{"formula": "Ta4BTe4", "sg": "Pbam", "xc": "r2SCAN", "vF (rms) [10⁵ m/s]": 2.38, "a-axis plasma frequency [eV]": 0.86, "ħω_p,b [eV]": 0.93, "c-axis plasma frequency [eV]": 2.46, "r2SCAN plasma frequency anisotropy ωp,max/ωp,mid": 2.6}
{"formula": "palladium silicide", "sg": "#139", "xc": "r2SCAN", "vF (rms) [10⁵ m/s]": 9.34}
{"formula": "Ge1 Sc2 Te1", "sg": "#166", "xc": "r2SCAN", "vF (rms) [10⁵ m/s]": 5.76, "a-axis plasma frequency [eV]": 2.23, "ħω_p,b [eV]": 2.23, "c-axis plasma frequency [eV]": 2.07}
{"formula": "Li12 Mg3 Si4", "sg": "#220", "xc": "r2SCAN", "vF (rms) [10⁵ m/s]": 3.77, "a-axis plasma frequency [eV]": 1.39, "ħω_p,b [eV]": 1.39, "c-axis plasma frequency [eV]": 1.39}
{"formula": "In4 Sn3", "sg": "#166", "xc": "r2SCAN", "vF (rms) [10⁵ m/s]": 12.35, "a-axis plasma frequency [eV]": 8.73, "ħω_p,b [eV]": 8.73, "c-axis plasma frequency [eV]": 7.64}
{"formula": "P1 S1 Sc2", "sg": "#166", "xc": "r2SCAN", "vF (rms) [10⁵ m/s]": 6.83, "a-axis plasma frequency [eV]": 5.11, "ħω_p,b [eV]": 5.11, "c-axis plasma frequency [eV]": 4.65}
{"formula": "Cu3AlTe4", "sg": "Pmn21", "xc": "r2SCAN", "vF (rms) [10⁵ m/s]": 3.81, "a-axis plasma frequency [eV]": 3.02, "ħω_p,b [eV]": 2.68, "c-axis plasma frequency [eV]": 3.08}
{"formula": "Cd1 Na4 Tl3", "sg": "#115", "xc": "r2SCAN", "vF (rms) [10⁵ m/s]": 7.02, "a-axis plasma frequency [eV]": 3.64, "ħω_p,b [eV]": 3.64, "c-axis plasma frequency [eV]": 3.32}